DFT results

Q: What does TPSS give for ZnH12TeO9 (R3) (pressurized to 3 GPa)?
A: The electron effective mass m* is 1.71 m_e.

Q: What does EV93 give for Y2O2Te (I4/mmm) ((110) biaxial strain, ε∥ = +2%, ε⊥ = 0) (remark: doubtful)?
A: The electron effective mass m* is 1.59 m_e.

Q: What does DFT (LDA) give for PbAu2SiS4 (I222)?
A: The electron effective mass m* is 0.54 m_e.

Task: estimate the GFN1-xTB (tight binding) result for W2Mo2SSe7 (P3m1) (remark: doubtful: it relaxed to a cell whose proportions differ from the given one's by over 8%).
Answer: electron effective mass m* 0.99 m_e

Task: estimate the DFT (LDA) result for C2Br3N (Cmc2_1) (pressurized to 3 GPa).
Answer: electron effective mass m* 1.19 m_e

Task: estimate the HSE06+D3 result for C7H5As (Pc).
Answer: electron effective mass m* 2.02 m_e

Task: estimate the MS0 result for wurtzite MgTe.
Answer: electron effective mass m* 0.20 m_e

Task: estimate the DFT (LDA) result for C6H8B2O4 (P-1) (ε_biax = +2.4% in the (010) plane).
Answer: electron effective mass m* 1.63 m_e

Q: What does SCAN give for β-BaHfP2O8?
A: The electron effective mass m* is 0.72 m_e.

Q: What does hybrid DFT (HSE06) give for C13H11Br2N2Sb (Cm) (ε_biax = +0.8% in the (001) plane)?
A: The electron effective mass m* is 3.09 m_e.

Task: estimate the DFT-PBEsol result for SrYAgSe3 (Cmcm).
Answer: electron effective mass m* 0.73 m_e

Task: estimate the r2SCAN+D3(BJ) result for C10H8Cl2F2N2Pt (P-1) (at 1.5 GPa).
Answer: electron effective mass m* 1.94 m_e

Q: What does DFT (r2SCAN) give for Cd2Mg3S3Se2 (Imm2)?
A: The electron effective mass m* is 0.22 m_e.

Q: What does hybrid DFT (HSE06) give for Cd3HgTe4 (Fmm2) (ε = +1.5% along [110], all other strain components zero)?
A: The electron effective mass m* is 0.07 m_e.

Task: estimate the DFT (r2SCAN) result for CaBi2S4 (I422).
Answer: electron effective mass m* 0.36 m_e

Task: estimate the rev-vdW-DF2 result for CCl2F3I (Cmce) (uniaxial strain ∥ [001]: +1.2%).
Answer: electron effective mass m* 3.03 m_e

Q: What does AM05 give for HfZr2SiO8 (Pmmn) (remark: doubtful)?
A: The electron effective mass m* is 1.00 m_e.

Task: estimate the DFT (LDA) result for RbPbRhF6 (F-43m) (pressurized to 6 GPa).
Answer: electron effective mass m* 0.91 m_e

Q: What does hybrid DFT (HSE06) give for corundum-type In2O3 (R-3c) (+1.5% [0001]/[1-100] shear strain) (remark: doubtful: the differences between the cells may be largely numerical noise or rounding)?
A: The electron effective mass m* is 0.20 m_e.
Experiment gives unstrained In2O3 (Ia-3) an electron mass of 0.3 m_e (crystalline).

Q: What does DFT (r2SCAN) give for Na4LiI5 (R-3m) ((11-20) biaxial strain, ε∥ = +2%, ε⊥ = 0)?
A: The electron effective mass m* is 0.29 m_e.

Task: estimate the DFT-PBEsol result for MgCdZn2Te4 (P3m1).
Answer: electron effective mass m* 0.10 m_e

Task: estimate the rMS-RPBEl result for C7H8S (P2_1) (pressurized to 2 GPa).
Answer: electron effective mass m* 1.42 m_e

Task: estimate the DFT (r2SCAN) result for AlAsO4 (C222_1).
Answer: electron effective mass m* 0.53 m_e

Task: estimate the DFT (r2SCAN) result for In2Ga3P5 (Cm) (-2.4% uniaxial strain along [010]).
Answer: electron effective mass m* 0.11 m_e

Q: What does MS-B86bl give for chalcopyrite MgSiP2 (I-42d) (uniaxial strain ∥ [110]: -1.5%)?
A: The electron effective mass m* is 0.35 m_e.

Task: estimate the SG4 result for MgPb4SSe4 (I4/m).
Answer: electron effective mass m* 0.19 m_e

Task: estimate the rVV10 result for C6H4F4I2N2 (P-1) (remark: doubtful).
Answer: electron effective mass m* 4.62 m_e

Q: What does vdW-DF2 give for C2H4N2S2 (P21/c)?
A: The electron effective mass m* is 1.20 m_e.

Task: estimate the DFT (r2SCAN) result for KNaZn3O4 (Cm) (ε_biax = +2.25% in the (001) plane).
Answer: electron effective mass m* 0.29 m_e

Q: What does DFT (LDA) give for NaRhSe2 (R-3m)?
A: The electron effective mass m* is 0.24 m_e.

Q: What does TASK give for C20H10N2 (P-1)?
A: The electron effective mass m* is 3.44 m_e.

Task: estimate the DFT (r2SCAN) result for LaYO3 (P-6m2) (ε_biax = -1.6% in the (0001) plane).
Answer: electron effective mass m* 0.55 m_e